Calculations on orthorhombic Ca2Sn(100) on top of monoclinic ZnSiO3(100) with r2SCAN+rVV10 with HSE06 band edges yield a valence offset (film less substrate) of 4.93 eV and a conduction offset (film less substrate) of -0.239 eV.
Calculations on tetragonal Rb2HgO2(001) covered by monoclinic Ba2ZnO3(001) with r2SCAN+rVV10 yield a work of separation of 0.551 J/m², a shortest distance across of 2.62 Å and an interface dipole of 2.16 eV.